Simulation summary

compound	case	theory	remark	ΔE per added surface charge pair vs. the bare slab (HF consumed, H$_2$O released, ΔE < 0 is favorable) [eV]
substrate-free ZrO$_2$ film with a thickness of 8 cation layers, cut parallel to the (011) plane of the polar Pca21 crystal	polar axis c, with 2 × (F⁻ added on the positive face and O replaced by F on the negative face) per 38 Å² cell	PBEsol on r2SCAN+rVV10 geometries	not checked against measurements; includes the effect of the field from its faces' net charge; the bare film is only metastable; it may have no barrier to the lower form; only metastable	-2.339